- Er$_2$S$_3$ [P2$_1$/m]: DFT-r2SCAN elastic stiffness constant C$_{44}$ 35.8 GPa, elastic stiffness constant C$_{55}$ 40.8 GPa, elastic stiffness constant C$_{66}$ 20.2 GPa, elastic stiffness constant C$_{15}$ -0.1 GPa, elastic stiffness constant C$_{25}$ -1.0 GPa, elastic stiffness constant C$_{35}$ -7.7 GPa
- Yb$_2$Te$_4$SO$_{14}$ [P$\bar{1}$]: DFT-r2SCAN average Yb Bader charge 2.27 e, average Te Bader charge 2.43 e, average S Bader charge 4.08 e, average O Bader charge -1.31 e